r2SCAN gives Ca<sub>2</sub>AgBiS<sub>4</sub> (space group Fmm2, orthorhombic) a dE_g/dP of -83.2 meV/GPa, a calculated volumetric deformation potential of the energy gap of 4.43 eV, a calculated a<sub>V</sub> (lowest direct gap) of 4.43 eV and a bulk modulus of 53.2 GPa.